Computed values

orthorhombic RhGeP in Pmn21, #31 by DFT (r2SCAN) -> formation enthalpy -0.51 eV atom⁻¹
orthorhombic Au2TlP2 in Cmcm, #63 by DFT (r2SCAN) -> formation enthalpy -0.20 eV atom⁻¹
trigonal Sn2GeTe2Se in P3m1, #156 by r2SCAN+rVV10 -> formation enthalpy -0.24 eV atom⁻¹
TlPbLaF6 in Imm2 by DFT (r2SCAN) -> formation enthalpy -3.24 eV atom⁻¹
orthorhombic PbPtS3 in Pnma, #62 by DFT (r2SCAN) -> formation enthalpy -0.50 eV atom⁻¹
cubic PaPd2Sn in Fm-3m, #225 by DFT (r2SCAN) -> formation enthalpy -0.62 eV atom⁻¹
cubic YPt2 in Fd-3m, #227 by DFT (PBE) -> formation enthalpy -1.09 eV atom⁻¹
BOF in Pca21 by DFT (r2SCAN) -> formation enthalpy -2.76 eV atom⁻¹ [experiment: B3O3F3 (phase not stated): formation enthalpy -2454 kJ/mol (298.15 K, solution calorimetry)]